Computed values

According to DFT (PBEsol), B4 Ta1 V1 [P6/mmm] has an electronic DOS in a window of about ±0.2 eV centered on the Fermi energy of 0.384 states/eV per atom, a GH of 234.9 GPa, a Hill Young's modulus EH of 561.7 GPa, a C11 of 665.3 GPa, a C12 of 135.3 GPa and a C13 of 173.8 GPa.
At the DFT (r2SCAN) level, Hf1 In1 Pd1 [Cmcm] shows an electronic DOS in a window of about ±0.2 eV centered on the Fermi energy of 0.537 states/eV per atom, an isotropically averaged Drude plasma energy of 4.014 eV and a directionally averaged resistivity–mean free path product of 14.96 10⁻¹⁶ Ω m².
According to PBEsol+SOC, ordered Sr0.5Ca0.5Ag [P4/mmm] has an electronic DOS in a window of about ±0.2 eV centered on the Fermi energy of 0.765 states/eV per atom.
According to vdW-DF3-opt2, In2 S2 Sn1 Te2 [R3m] has an electronic DOS in a window of about ±0.2 eV centered on the Fermi energy of 0.280 states/eV per atom.
According to hybrid DFT (HSE06), Co1 P2 Y1 [I-4m2] has an electronic DOS in a window of about ±0.2 eV centered on the Fermi energy of 0.423 states/eV per atom, a mean carrier speed at the Fermi energy of 5.839 10⁵ m/s, a GH of 82.21 GPa, a Hill Young's modulus EH of 206.0 GPa, a C11 of 234.9 GPa and a C12 of 90.28 GPa.
According to LDA+U, Ba1 Co2 Ge2 [I4/mmm] has an electronic DOS in a window of about ±0.2 eV centered on the Fermi energy of 0.385 states/eV per atom.
At the rev-vdW-DF2 level, Ta5 W1 [P-3m1] (at a pressure of 16 GPa) shows an electronic DOS in a window of about ±0.2 eV centered on the Fermi energy of 1.040 states/eV per atom.
According to DFT-LDA, L12 Fe3Ga (+3% [001]/[110] shear strain) has an electronic DOS in a window of about ±0.2 eV centered on the Fermi energy of 0.475 states/eV per atom, a mean carrier speed at the Fermi energy of 2.906 10⁵ m/s, a spin polarization near EF of -27.91 %, a maximum local spin moment of 2.355 Bohr magnetons, an E_strained − E_unstrained of 4.562 meV/atom and a shear stress τ of 4.269 GPa. Experimentally, unstrained Fe3Ga (Fm-3m) has an ordered moment of 1.5 μB (for Fe, 298 K, site A).
At the WC level, Cu3AsTe2Se2 [C2] (+3% uniaxial strain along [001]) shows an electronic DOS in a window of about ±0.2 eV centered on the Fermi energy of 0.368 states/eV per atom.
According to BEEF-vdW, HfZrTa4 [F-43m] has an electronic DOS in a window of about ±0.2 eV centered on the Fermi energy of 2.288 states/eV per atom.
At the hybrid DFT (HSE06) level, Au3 Ga2 Zn1 [P4/mmm] (lattice parameters set to Ir3ZnGa2 values) shows an electronic DOS in a window of about ±0.2 eV centered on the Fermi energy of 0.167 states/eV per atom.
At the r2SCAN+rVV10 level, Co3 Fe2 Mn1 [P4/mmm] (biaxial ε∥ = +2.4%, (110) plane) shows an electronic DOS in a window of about ±0.2 eV centered on the Fermi energy of 0.225 states/eV per atom, a spin polarization near EF of 29.03 %, a maximum local spin moment of 3.427 Bohr magnetons, an E_strained − E_unstrained of 16.99 meV/atom and an avg. in-plane stress (+ = tension) of 9.340 GPa.
According to WC, HfTiInN [P-3m1] has an electronic DOS in a window of about ±0.2 eV centered on the Fermi energy of 0.413 states/eV per atom.
According to DFT-LDA, Ag1 Ru3 Ti4 [Pmmm] has an electronic DOS in a window of about ±0.2 eV centered on the Fermi energy of 0.696 states/eV per atom.
According to SCAN+rVV10, L12 Pt3In [Pm-3m] has an electronic DOS in a window of about ±0.2 eV centered on the Fermi energy of 0.656 states/eV per atom and a mean carrier speed at the Fermi energy of 4.175 10⁵ m/s.
At the TM level, Hf2 N4 V1 Zr1 [Pmm2] (lattice parameters set to Hf2ZrTaN4 values) shows an electronic DOS in a window of about ±0.2 eV centered on the Fermi energy of 0.471 states/eV per atom.
According to DFT (PBEsol), Al3 Pt2 [I4/mmm] has an electronic DOS in a window of about ±0.2 eV centered on the Fermi energy of 0.241 states/eV per atom.
According to DFT (PBEsol), Ir2 Lu1 [Fd-3m] has an electronic DOS in a window of about ±0.2 eV centered on the Fermi energy of 0.659 states/eV per atom, an isotropically averaged Drude plasma energy of 2.601 eV and a directionally averaged resistivity–mean free path product of 22.48 10⁻¹⁶ Ω m².
At the AM05 level, ordered Sn0.25Si0.25Ge0.5 [R3m] (biaxial ε∥ = -3%, (0001) plane) shows an electronic DOS in a window of about ±0.2 eV centered on the Fermi energy of 0.071 states/eV per atom, an E_strained − E_unstrained of 20.95 meV/atom and an avg. in-plane stress (+ = tension) of -4.564 GPa.
According to DFT-LDA, In1 Lu1 N1 Sc2 [P4/mmm] has an electronic DOS in a window of about ±0.2 eV centered on the Fermi energy of 0.453 states/eV per atom.
At the WC level, Ca1 La2 Se3 [P-3m1] (lattice parameters set to BaLa2Se3 values) shows an electronic DOS in a window of about ±0.2 eV centered on the Fermi energy of 0.503 states/eV per atom.
According to DFT (r2SCAN), MoVFeAl [P4mm] (on the lattice of MoMnFeAl) has an electronic DOS in a window of about ±0.2 eV centered on the Fermi energy of 0.570 states/eV per atom, a mean carrier speed at the Fermi energy of 2.995 10⁵ m/s, a spin polarization near EF of 23.41 % and a maximum local spin moment of 1.733 Bohr magnetons.
At the hybrid DFT (HSE06) level, Cd1 S2 Sn1 [R-3m] (lattice parameters set to SnHgS2 values) (remark: doubtful: it relaxed to a cell whose proportions differ from the given one's by over 8%) shows an electronic DOS in a window of about ±0.2 eV centered on the Fermi energy of 0.179 states/eV per atom and a mean carrier speed at the Fermi energy of 4.658 10⁵ m/s.
At the HISS level, C3 Ge1 Sn1 V3 [Amm2] shows an electronic DOS in a window of about ±0.2 eV centered on the Fermi energy of 0.271 states/eV per atom.